Compound & Space group & Case & Functional & Remark & Result \\
\hline
tetragonal PPdSr(100) slab & I4$_{1}$md, #109 & 10.5 Å film & r2SCAN meta-GGA & - & DOS within ~0.2 eV of E$_{F}$ 0.520 states/eV per atom \\
cubic CuMgPdZr(110) slab & F$\bar{4}$3m, #216 & 13.6 Å film & DFT-LDA & doubtful: it includes the strain energy of another functional's geometry & γ$_{surf}$ 1.58 J m⁻² \\
cubic Al$_{2}$CY$_{6}$(111) slab & Fm$\bar{3}$m, #225 & 11.1 Å film & r2SCAN+SOC & doubtful: it includes the strain energy of another functional's geometry & γ$_{surf}$ 1.07 J m⁻² \\
orthorhombic S$_{2}$Se$_{2}$SnTi(110) slab & Imm2, #44 & 10.2 Å film & r2SCAN meta-GGA & - & γ$_{surf}$ 0.25 J m⁻² \\
monoclinic Ge$_{2}$Si(100) slab & P2/m, #10 & 10.3 Å film, hydrogen-capped & DFT (PBEsol) & - & surface energy γ relative to the bulk crystal and gas-phase H$_{2}$ 0.426 J m⁻² \\
monoclinic B$_{4}$Nb$_{3}$ & C2/m, #12 & C$_{\mathrm{B}}$ center (3-fold site), 1 in 20 & DFT (PBEsol) & - & DOS within ~0.4 eV of E$_{F}$ 0.311 states/eV per atom \\
Ti2Ni2AlBi & I-42d & (110) surface, 10.3 Å film & SOGGA & - & computed energy gap 0.00 eV \\
cubic AlCa$_{3}$O & Pm$\bar{3}$m, #221 & Fe$_{\mathrm{Al}}$ center, 12.5% Fe & r2SCAN meta-GGA & doubtful & average distance from the dopant site to its 12 nearest neighbors 3.423 angstrom \\
Sc6PdSi2 & P31m & Ge substituting for Si, 1 in 6 & DFT (PBEsol) & doubtful: the cells may differ in a second way, such as a distortion that only some of them made, so their differences needn't come from the stated change & DOS within ~0.4 eV of E$_{F}$ 1.236 states/eV per atom \\
MgY2Pd3Al4 & P-4m2 & Cu substituting for Pd (8-fold site), 1 in 12 & r2SCAN meta-GGA & - & substitution energy E$_{sub}$ 1.47 eV \\
hexagonal GeHfNi(10$\bar{1}$0) slab & P6$_{3}$mc, #186 & 3.5 Å film & DFT (PBEsol) & - & electron work function 4.76 eV \\
cubic NiPt$_{3}$Si$_{4}$Ta$_{4}$ & P$\bar{4}$3m, #215 & - & PBEsol+DMFT & - & maximum PM-phase persistent d-shell moment 0.055 Bohr magnetons; max. instantaneous d moment 1.028 Bohr magnetons; quasiparticle mass enhancement 1.013 \\